Calculated properties

low-density a-InGaZnO4 model with ρ = 4.75 g·cm⁻³, O atom (bonded to 2 In and 1 Zn; 3.95 Å from the defect) at an O vacancy holding one H (charge -1; as H on metal; the missing O was bonded to 1 In, 1 Ga and 1 Zn; nearest metals Zn at 1.6 Å, Ga at 2.0 Å, In at 2.5 Å, Ga at 3.2 Å and Zn at 3.7 Å) by HSE06 on r²SCAN geometries (remark: such values missed their lab check; a learned potential made the glass; metals trap two of the electrons, and in HSE06 such forms are almost never as stable as charge +1) → oxygen-17 quadrupolar coupling C_Q 4.87 MHz
amorphous multicomponent oxide with In, Ga and Zn cations in a mole ratio of 2:1:1, In atom (bonded to 4 O and 1 H; to 5 O without the defect; 2.17 Å from the defect) at an O vacancy holding one H (charge +1; as H on metal; the missing O was bonded to 3 In and 1 Zn; nearest metals Zn at 1.9 Å, In at 2.2 Å, In at 2.4 Å, In at 2.6 Å and In at 3.5 Å) by r2SCAN (remark: such values missed their lab check, which had only other elements; a learned potential made the glass) → ¹¹⁵In NMR quadrupolar coupling parameter C_Q 401 MHz, asymmetry η_Q of the quadrupole coupling tensor 0.29
Ga dangling bond with two As and one O back-bond near the Al2O3/Ga-terminated GaAs(001) interface, 0.5 Å into the GaAs from interface 2, the lower cation-terminated (001) face of GaAs against Al2O3, total charge 0, reaction: Ga-H → bare Ga + H on a nearby anion by HISS + transition-state theory with a kT/h prefactor (remark: one path at one site in one model; not checked against measurements) → common logarithm of the forward rate coefficient in s⁻¹, with zero-point correction, at 125 °C -6.9, common logarithm of the forward rate coefficient in s⁻¹, with zero-point correction, at 400 °C 1.4
the gas-phase dissociation BMeI2 → BMeI + I by r²SCAN-D4//ωB97X-D3(BJ) (remark: not checked against measurements) → energy required to break the bond at T = 0 K 3.38 eV
bond-breaking step that turns adsorbed CCN into adsorbed C2 plus nitrogen adatom on Al/Co-terminated CoAl(110) by harmonic transition-state theory on rev-vdW-DF2 (remark: this method missed its lab check on barriers; the program warned about an electronic state) → base-10 logarithm of the per-site reverse rate constant in s⁻¹ at 300 °C and unit coverages -2.3
amorphous Ga-Zn oxide (Ga:Zn = 5:1), Ga atom (neighbours O at 1.83, 1.89 and 1.90 Å; nearest metal Ga at 3.22 Å; 1.85 Å from the defect) with the most spin in its sphere at an O vacancy (charge +1; the missing O was bonded to 1 Ga and 2 Zn; nearest metals Ga at 1.9 Å, Zn at 2.3 Å, Zn at 2.5 Å, Ga at 3.3 Å and Ga at 3.5 Å) by r2SCAN (remark: not checked against measurements; a learned potential made the glass; this method's Ga and In couplings were 30 to 70% too small in two measured radicals; the isotropic part lacks core polarization; this form is never the stable one in HSE06) → isotropic ⁶⁹Ga hyperfine interaction A_iso 2440 MHz, principal value of A(⁶⁹Ga) with the smallest magnitude 2370 MHz, ⁶⁹Ga hyperfine principal value (intermediate in magnitude) 2371 MHz, largest-magnitude ⁶⁹Ga A-tensor principal component 2579 MHz
bare W(110) surface, reaction HfCl4 → HfCl3* + Cl* at a full inhibitor layer of trimethoxy(propyl)silane (bound by Si(nPr)(OMe)3 → SiC5H13O2* + CH2O* + ½ H2; 2.0 per nm²), 1.48 nm² cell, gas at 10 Pa by transition-state theory on optB88-vdW//r²SCAN+rVV10 (remark: not checked against measurements; a lower path may exist; from a constrained structure, not a true saddle; the inhibitors move aside, over an unknown barrier; the product can fall back, so it assumes a further step that takes 1 s; the top may be a constrained point on the way into the layer; with estimated vibrations) → log10 of the site-normalized net reaction rate in s⁻¹ at 150 °C, with competing channels neglected -7.7, log10 of the site-normalized net reaction rate in s⁻¹ at 250 °C, with competing channels neglected -6.2, log10 of the site-normalized net reaction rate in s⁻¹ at 350 °C, with competing channels neglected -5.3
monoclinic ZrO2, As replacing Zr (As_{Zr}), charge 0, spin 1/2, about C1 symmetry, nucleus: As with 4 O at 1.78 to 2.15 Å, part of the defect and with the most spin by HSE06 (remark: this charge is never the stable one; the isotropic part lacks core polarization; in a test radical the isotropic part was over 25% off the all-electron value) → ⁷⁵As A-tensor principal value closest to zero 4634 MHz, arsenic-75 hyperfine tensor eigenvalue with the middle absolute value 4652 MHz, principal HFCC A(⁷⁵As), greatest in magnitude 4931 MHz